DFT results

1. triclinic silver chromium fluoride Ag2CrF8(111) surface [P-1, no. 2]: DFT (r2SCAN) (remark: perhaps lowered by a distortion) surface formation energy 0.2 J/m²
2. AgSnSe2 [R-3m]: Eliashberg theory (on r²SCAN's linear response, with PBEsol's spin-orbit correction) Sommerfeld coefficient γ (r2SCAN, SOC-corrected where applicable) 3.55 mJ/(mol K²), anisotropic Migdal–Eliashberg critical temperature Tc (r²SCAN, SOC-corrected where applicable) 1.4 K, electron-phonon coupling constant 0.557, r2SCAN-based isotropic Migdal–Eliashberg critical temperature corrected for spin-orbit interaction where applicable 1.3 K, clean-limit London penetration depth (r2SCAN, with any spin-orbit correction) 51 nm, r2SCAN superconducting coherence length in the clean limit, including any spin-orbit correction 620 nm
3. cubic intermetallic LiAu3 [Pm-3m, no. 221]: r²SCAN, from the Fermi surface mean intraband plasma frequency 6.65 eV
4. NaTaSiO5 [C2/c]: DFT (r2SCAN) optical dielectric constant calculated with r2SCAN 3.52
5. Ta2Cr2C3 [R-3m]: DFT-PBEsol rigidity modulus 111 GPa, Young modulus 295 GPa
6. hexagonal intermetallic La7Ni3 [P6_3mc, no. 186]: phonons alone in PBEsol, at 300 K electron λ_mfp(300 K) 1.0 nm
7. orthorhombic NaGdGeO4 [Pnma, no. 62]: hybrid DFT (HSE06) theoretical band-gap energy 5.4 eV
8. tetragonal intermetallic Pd2InAl [P4/mmm, no. 123]: DFT (r2SCAN) formation enthalpy -0.7 eV/atom
9. orthorhombic niobium gallium nitride Nb3GaN [Cmcm, no. 63]: hybrid DFT (HSE06) theoretical band-gap energy 0.0 eV
10. tetragonal strontium lanthanum iron oxide Sr2LaFe2O7 [I4/mmm, no. 139]: DFT (r2SCAN) atomic volume 13 Å³ per atom
11. tetragonal CuSbAs2 [I-42d, no. 122]: DFT (r2SCAN) formation enthalpy 0.0 eV/atom
12. tetragonal lithium lanthanum fluoride LiLaF4 [I4_1/a, no. 88]: DFT (r2SCAN) net magnetic moment μ 0.0 μB/atom
13. AuCu3-type ScGa3: DFT (r2SCAN) rigidity modulus 42 GPa, Young modulus 108 GPa
14. monoclinic intermetallic Sr3Zn2Bi4(10-1) surface [C2/m, no. 12]: r²SCAN+rVV10 surface formation energy 0.5 J/m²
15. triclinic Cu2InAlSe2S2 [P1, no. 1]: hybrid DFT (HSE06) theoretical band-gap energy 1.8 eV
16. orthorhombic zirconium niobium antimonide ZrNbSb [Pnma, no. 62]: DFT (r2SCAN) formation enthalpy -0.6 eV/atom
17. orthorhombic intermetallic RuBe4 [Cmcm, no. 63]: r²SCAN, from the Fermi surface mean intraband plasma frequency 5.73 eV
18. BaIrIn6 [Immm], (010) surface: DFT (r2SCAN) workfunction 4.0 eV
19. orthorhombic lithium strontium antimonide LiSrSb [Pnma, no. 62]: perturbation theory (r²SCAN) high-frequency dielectric constant ε∞ used in the AMSET calculation 8.5
20. chalcopyrite cadmium silicon arsenide [I-42d, no. 122]: Boltzmann equation in r²SCAN fractional contribution of intermode tunnelling to κph at room temperature from the phonon Boltzmann equation in r2SCAN 1.53 %, ratio of the largest to the smallest principal lattice thermal conductivity at room temperature calculated with r2SCAN 1.11, lattice thermal conductivity along the least conductive direction at room temperature (r2SCAN) 7.12 W m⁻¹ K⁻¹, mean relative phonon linewidth at room temperature (r2SCAN) 1.0 %, orientation-averaged phonon thermal conductivity at room temperature from r²SCAN Boltzmann transport calculations 7.65 W m⁻¹ K⁻¹
21. hexagonal intermetallic Mg15Cd [P-6m2, no. 187]: DFT (r2SCAN) lowest principal value of ρe-ph at room temperature from r2SCAN with any correction for spin-orbit interaction 6.27 uOhm cm
22. cubic KBaLaWO6 [F-43m, no. 216]: DFT (r2SCAN) bulk modulus K 129 GPa
23. monoclinic magnesium zirconium oxide Mg2ZrO4 [C2/m, no. 12]: r²SCANh ε∞ 3.17, lowest zone-centre optical mode frequency 160 1/cm, highest zone-centre phonon wavenumber with the longitudinal-optical (LO) correction 761 1/cm
24. tetragonal intermetallic YZrPt6 [P4/mmm, no. 123]: the Boltzmann equation for a metal (on r²SCAN's electron-phonon coupling, with PBEsol's spin-orbit correction) electronic mean free path ℓ at room temperature from r²SCAN, with any spin–orbit coupling correction included 16.5 nm, intrinsic (phonon-limited) resistivity ρe-ph at room temperature (r²SCAN plus SOC correction, if any) 17.07 uOhm cm, 300 K resistivity of 8-nm-wide square nanowires from r2SCAN, corrected for spin-orbit interaction where applicable 32.4 uOhm cm, r2SCAN Drude scattering time τ of electrons at room temperature, including any SOC correction 23.3 fs, resistivity anisotropy ρ_max/ρ_min (r2SCAN, with any spin-orbit correction) 1.13, lowest principal value of ρe-ph at room temperature from r2SCAN with any correction for spin-orbit interaction 16.43 uOhm cm